DFT results

PBEsol gives La2InAl2Sb (Imm2) a frequency of the lowest Γ-point optical mode (negative values denote imaginary frequencies) of -41.87 1/cm. PET-OMat-S (machine-learned potential) predicts that a 2D form of ordered WSe0.5Te1.5 (uniaxially strained in-plane by +0.75%, normal to a shortest lattice vector) has a frequency of the lowest Γ-point optical mode (negative values denote imaginary frequencies) of 71.29 1/cm.